| formula | case | method | remark | result |
|---|---|---|---|---|
| reconstructed F-terminated a-HfO2 surface | recoil ejection of HfF from the surface, Hf at z_top − 3.49 Å (z_top = highest atom), HfF kicked as one unit along the outward normal with its shared ligands, bonded to the surface via 4 Hf-O, 2 Hf-F and 1 F-Hf, A = 1.19 nm², T = 0 K | r²SCAN molecular dynamics | not checked against measurements; a learned potential made the glass | estimated asymptotic outward kinetic energy of HfF3O for an initial recoil energy of 26.12 eV 1.56 eV; estimated asymptotic outward kinetic energy of HfF3O for an initial recoil energy of 28.01 eV 3.04 eV; estimated asymptotic outward kinetic energy of HfF3O for an initial recoil energy of 30.76 eV 4.76 eV |
| gaseous SiPhF3 | name: trifluoro(phenyl)silane | G0W0@ωB97X-D3(BJ)//ωB97X-D3(BJ) | - | ionisation energy of occupied level 13, counted from the highest, degenerate levels grouped 18.0 eV; ionisation energy of occupied level 14, counted from the highest, degenerate levels grouped 18.1 eV; ionisation energy of occupied level 15, counted from the highest, degenerate levels grouped 19.7 eV |
| Gd-doped polar orthorhombic HfO2 (Pca2₁) with Gd on 12.5% of cation sites and charge-compensating vacancies on 3.12% of O sites | (001)-oriented film at 0% epitaxial strain, biaxial, one Hf28Gd4O62 special quasirandom structure, uniform switching through the t-phase | r²SCAN+rVV10 | not checked against measurements | ferroelectric switching energy barrier 45.5 meV per formula unit; reaction energy of polarization switching, E_final − E_initial, without dopant rearrangement 41.7 meV per formula unit; half of the polarisation reversal 2P_s along the c-axis 37.0 μC/cm2 |
| Ga2O3 (amorphous) | O atom (bonded to 3 Ga; 2.55 Å from the defect) at an O vacancy holding one H (charge -1; as H on metal; the missing O was bonded to 3 Ga; nearest metals Ga at 1.5 Å, Ga at 1.8 Å, Ga at 2.2 Å, Ga at 3.3 Å and Ga at 3.4 Å) | r2SCAN meta-GGA | not checked against measurements; a learned potential made the glass; metals trap two of the electrons; without the cell's charged background, about 0.2 eV higher per unit of positive charge; with the core hole its sign may differ | initial-state O 1s core-level binding energy shift relative to the O average in the defect-free film -0.37 eV; O 1s binding energy shift without final-state effects, relative to the same atom in the absence of the defect -0.15 eV |